Calculated properties

Calculations on elpasolite-type K2LiFeF6 with DFT (r2SCAN) yield a lattice parameter along the a axis of 7.984 Å.
Calculations on W substituting for Sc in 2H-ScCuO2 (space group P63/mmc) (12.5% W) with TASK yield a net spin magnetic moment per cell of 3 μ_B and a largest local spin magnetic moment μ_spin of 2.316 μ_B.
With PET-OMat-S (machine-learned potential), we obtain for v_Cl⁰ in Cs2ThCl6 (space group P-3m1) (27-atom cell, from the pure elements) an E_f of 4.07 eV.
With DFT (r2SCAN), we obtain for the CaY2Cu6 (10-10) surface (space group P6/mmm) (18.8 Å film) a workfunction of 3.61 eV.
With DFT (LDA), we obtain for a vanadium atom occupying a titanium lattice site in Ti3FeAl3Si2 (space group P-62m) (11.1% V) an electronic density of states near the Fermi level (within about 0.4 eV) of 0.780 states/eV per atom.
Calculations on Mg3Zn4Se7 (space group R3m) with PBEsol+D3 (remark: doubtful: it includes the strain energy of another functional's geometry) yield an E_form of -0.84 eV atom⁻¹.
Calculations on Si_Pd (site 2 of 2) in D022 NbPd3 (space group I4/mmm) (1 in 27) with PBEsol+DMFT yield a maximum long-time d-shell magnetic moment in the paramagnetic phase of 0.242 μ_B and a max. instantaneous d moment of 1.790 μ_B.
Calculations on I_S (site 1 of 3) in MoSTe (space group P3m1) (1 in 12) with r2SCAN+D3(BJ) yield a lattice parameter along the a axis of 3.370 Å, a lattice constant c of 20.18 Å, an average of the 3 shortest interatomic distances from the doping site of 2.792 Å and a relative change in volume per atom of 2.904 %.
Calculations on In2SeS (space group P6_3mc) with rVV10 yield a minimum optical phonon frequency ω_min at the Γ point (imaginary modes negative) of 13.08 cm-1.
With r2SCAN+SOC, we obtain for Pd_Zr in zirconium monosulfide (space group P4/nmm) (1 in 16) (remark: doubtful: it includes the strain energy of another functional's geometry) a substitution energy of 1.25 eV.
Calculations on H_i⁰ in TiSiC2 (space group P-4m2) (32-atom cell, from the pure elements) with optB88-vdW (remark: doubtful: it includes the strain energy of another functional's geometry) yield an E_f of 0.78 eV.
With DFT (r2SCAN), we obtain for a (101) film of TaRu3Ge2 (about 11 Å thick (on the ordered crystal's own axes), with Pt for the outermost Ru) a theoretical band gap Eg of 0.00 eV.